Simulation summary

## beta-gallium(III) oxide, As_O, at the O site with 3 Ga neighbors (average distance 1.87 Å), spin moment 1 μB in the +2 charge state and 0 μB in the +1 charge state, with the +2 charge state in a metastable structure
DD-r2SCAN results
remark: one charge is never the lowest (negative U); the host also self-traps holes; such barriers missed their lab check, and real ones can be far lower
Marcus hole-capture barrier, q = +1: 0.09 eV

## diamond cubic silicon, (Zn_Si–Hᵢ) defect complex, spin state with total moment 1 μB for defect charge 0 and 0 μB for defect charge -1
HISS results
remark: such barriers missed their lab check, and real ones can be far lower
ΔE_b for e⁻ capture (Marcus), initial charge state 0: 0.93 eV
Marcus hole-capture barrier, q = -1: 0.06 eV

## beta-Si3N4 (space group P63/m), interstitial Ag, net spin 0 μB at charge +1 and 1 μB at charge 0
DD-r2SCAN results
remark: such barriers missed their lab check, and real ones can be far lower
ΔE_b for e⁻ capture (Marcus), initial charge state +1: 0.23 eV

## monoclinic hafnia (space group P2₁/c), Pd_Hf, spin state with total moment 1 μB for defect charge -3 and 0 μB for defect charge -4
HSE06 hybrid DFT results
remark: it has rearranged away from the named sites; a lower electronic state was found; one vibration describes it poorly; the host also self-traps holes; such barriers missed their lab check, and real ones can be far lower
Marcus hole-capture barrier, q = -4: 1.08 eV

## α-gallium nitride, Ge_N, total magnetic moment 3 μB for q = +2 and 2 μB for q = +1, metastable configuration at q = +1
HISS results
remark: such barriers missed their lab check, and real ones can be far lower
ΔE_b for e⁻ capture (Marcus), initial charge state +2: 2.14 eV
ΔE_b for hole capture, q = +1 (classical, from potential energy curves along the configuration coordinate): 0.16 eV
Marcus hole-capture barrier, q = +1: 0.12 eV

## low quartz (silica), (Hf_Si–V_O) defect complex, spin state with total moment 1 μB for defect charge +1 and 0 μB for defect charge 0
HSE06 hybrid DFT results
remark: one charge is never the lowest (negative U); such barriers missed their lab check, and real ones can be far lower
ΔE_b for e⁻ capture (Marcus), initial charge state +1: 2.34 eV
ΔE_b for hole capture, q = 0 (classical, from potential energy curves along the configuration coordinate): 0.28 eV
Marcus hole-capture barrier, q = 0: 0.17 eV

## 4H-silicon carbide (space group P6₃mc), Taᵢ, spin state with total moment 0 μB for defect charge +3 and 1 μB for defect charge +2
r2SCAN meta-GGA results
remark: such barriers missed their lab check, and real ones can be far lower
ΔE_b for e⁻ capture (Marcus), initial charge state +3: 1.44 eV
ΔE_b for hole capture, q = +2 (classical, from potential energy curves along the configuration coordinate): 0.06 eV
Marcus hole-capture barrier, q = +2: 0.04 eV